Computed values

With LDA, we obtain for scandium on a lattice site in bcc Fe (sublattice concentration 1/32) an electronic DOS in a window of about ±0.4 eV centered on the Fermi energy of 1.051 states/eV per atom, a spin polarization P close to the Fermi level of 21.22 %, a net spin magnetization integrated over the cell of 67.15 μ_B and a highest spin magnetic moment among all atomic sites of 2.210 μ_B.